DFT-PBEsol run on Mg3Zn2O5 (R-3m), -1.6% biaxial strain in the (0001) plane (remark: without LO-TO splitting) finished: top optical phonon = 666 cm⁻¹
rVV10 run on F (P6_3/m, no. 176), at 2 GPa finished: volume = 13 Å³ per atom